Calculated properties

r2SCAN meta-GGA gives Al$_{3}$PAs$_{2}$ (No. 8) a ΔH$_{f}$ of -0.67 eV per atom.
Experiment gives SiS2 (Ibam) a formation enthalpy of -250.6 kJ/mol, or -0.8658 eV/atom (298 K). revPBE predicts that SiS$_{2}$ (No. 205) has a ΔH$_{f}$ of -0.08 eV per atom.
MACE-MPA-0 (machine-learned potential) gives HfZrTiN$_{3}$ (No. 44) a ΔH$_{f}$ of -1.75 eV per atom.
PET-OMAD-S (machine-learned potential) predicts that AuCuSn$_{2}$ (No. 156) has a ΔH$_{f}$ of -0.14 eV per atom.
SevenNet-0 (machine-learned potential) gives In$_{3}$Ga$_{2}$P$_{3}$As$_{2}$ (No. 44) a ΔH$_{f}$ of -0.27 eV per atom.
PET-OMAD-S (machine-learned potential) predicts that ZrP2S6 (P42/m) has a ΔH$_{f}$ of -0.72 eV per atom.
In experiments on GaAs (F-43m), the formation enthalpy is -17 kcal/mol, or -0.369 eV/atom (298 K). DFT (PBE) predicts that zinc-blende GaAs (F-43m) has a ΔH$_{f}$ of -0.37 eV per atom.
PET-MAD-S 1.6+D3(BJ) (machine-learned potential) predicts that a sheet of TiSn2S6 (C2/m) (1 layer) has a ΔH$_{f}$ of -0.82 eV per atom.
DFT-LDA gives Pb2SSe (P4/nmm) (remark: doubtful: it includes the strain energy of another functional's geometry) a ΔH$_{f}$ of -0.54 eV per atom.
PBE+D3(BJ) predicts that NaGeI$_{3}$ (No. 11) has a ΔH$_{f}$ of -0.93 eV per atom.
DFT (PBEsol) predicts that TiSi$_{2}$O$_{6}$ (No. 5) has a ΔH$_{f}$ of -2.93 eV per atom.
PET-OMat-S (machine-learned potential) gives Co$_{8}$Si$_{2}$VGe (No. 6) a ΔH$_{f}$ of -0.30 eV per atom.
DFT (PBE) predicts that TaWCO (P3m1) has a ΔH$_{f}$ of -0.50 eV per atom.
LAK predicts that NaAgAu$_{2}$F$_{8}$ (No. 97) (remark: doubtful: it includes the strain energy of another functional's geometry) has a ΔH$_{f}$ of -1.75 eV per atom.
MACE-MPA-0 (machine-learned potential) predicts that MnFeCo2 (Imm2) has a ΔH$_{f}$ of 0.04 eV per atom.
DFT (PBE) predicts that AlGa$_{7}$N$_{8}$ (No. 156) (remark: doubtful: it includes the strain energy of another functional's geometry) has a ΔH$_{f}$ of -0.70 eV per atom.
DFT (PBEsol) predicts that Ag$_{2}$Cu$_{3}$Al$_{5}$ (No. 12) has a ΔH$_{f}$ of -0.15 eV per atom.
DFT (PBE) predicts that SrZn$_{2}$Sb$_{2}$ (No. 164) has a ΔH$_{f}$ of -0.48 eV per atom.
PET-OMAD-S (machine-learned potential) predicts that WMo$_{3}$N$_{2}$ (No. 44) has a ΔH$_{f}$ of -0.38 eV per atom.
DFT (PBEsol) gives Ni$_{3}$Al$_{4}$ (No. 12) a ΔH$_{f}$ of -0.51 eV per atom.
DFT (PBEsol) gives In$_{2}$Ga$_{5}$P$_{7}$ (No. 44) a ΔH$_{f}$ of -0.33 eV per atom.
r²SCAN+D3(BJ) gives Al$_{3}$GaC$_{2}$O$_{2}$ (No. 6) (remark: doubtful: it includes the strain energy of another functional's geometry) a ΔH$_{f}$ of -1.14 eV per atom.
AM05 gives RuCoAl2 (R-3m) (remark: doubtful: it includes the strain energy of another functional's geometry) a ΔH$_{f}$ of -0.63 eV per atom.
r2SCAN meta-GGA predicts that YScInN$_{3}$ (No. 156) has a ΔH$_{f}$ of -1.33 eV per atom.
As measured, Mo2C (Pbcn) has a formation enthalpy of -52.3 kJ/mol (orthorhombic, 298 K). DFT (PBE) gives orthorhombic Mo$_{2}$C a ΔH$_{f}$ of -0.19 eV per atom.
MACE-MPA-0+D3(BJ) (machine-learned potential) predicts that a two-dimensional crystal of Re$_{3}$S$_{4}$Cl (No. 2) (1-layer-thick film) has a ΔH$_{f}$ of -0.60 eV per atom.
WC gives Pb$_{2}$HfZrS$_{6}$ (No. 26) (remark: doubtful: it includes the strain energy of another functional's geometry) a ΔH$_{f}$ of -1.17 eV per atom.
PET-MAD-S 1.6 (machine-learned potential) gives Pt$_{3}$Se$_{5}$S (No. 146) (remark: doubtful: it includes the strain energy of another functional's geometry) a ΔH$_{f}$ of -0.43 eV per atom.
SevenNet-l3i5 (machine-learned potential) predicts that GaAl$_{2}$As$_{3}$ (No. 71) has a ΔH$_{f}$ of -0.18 eV per atom.
RPBE predicts that TaMoN$_{2}$ (No. 156) (remark: doubtful: it includes the strain energy of another functional's geometry) has a ΔH$_{f}$ of -0.52 eV per atom.
MACE-MPA-0 (machine-learned potential) gives Cu$_{2}$GaAlO$_{4}$ (No. 187) a ΔH$_{f}$ of -1.83 eV per atom.
r2SCAN meta-GGA gives Sn2GeC3Si4 (Cm) a ΔH$_{f}$ of 0.33 eV per atom.